DFT results

Within LDA, LiMnF3 in P6322 (remark: not the ground state) is found to have a maximum atom-resolved spin moment of 4.453 Bohr magnetons. The (101) surface of TiBrCl in P4/nmm (10.8 Å film) was studied in WC, where its maximum atom-resolved spin moment equals 2.184 Bohr magnetons. Within PBEsol, CeB6 in Pm-3m is found to have a maximum atom-resolved spin moment of 0.492 Bohr magnetons. In the lab, CeB6 (Pm-3m) shows an ordered moment of 0.7 μB (CaB6 type, for Ce, 1.3 K). Within optB88-vdW, a freestanding sheet of MnBi2Te4 in R-3m (number of layers: 2) is found to have a maximum atom-resolved spin moment of 4.280 Bohr magnetons. The (110) face of FePd3 in Pmmm (6.7 Å thick film) was studied in PBE (remark: doubtful: differences from other cells or methods may come from unequal k-meshes, smearings or other settings), where its maximum atom-resolved spin moment equals 3.295 Bohr magnetons. Neutral Sn on the Te site (Sn_Te) in PbSnTe2 in R-3m (cell size N_atoms = 28) was studied in HSE06, where its maximum atom-resolved spin moment equals 0.000 Bohr magnetons. The (010) face of Li2CuO2 in Immm (3.7 Å thick film) was studied in PBE (remark: doubtful), where its maximum atom-resolved spin moment equals 0.559 Bohr magnetons. Within PBE, galaxite (MnAl2O4) is found to have a maximum atom-resolved spin moment of 4.363 Bohr magnetons. Experiment gives it an ordered moment of 3.91 μB (cubic, for Mn, 4.2 K).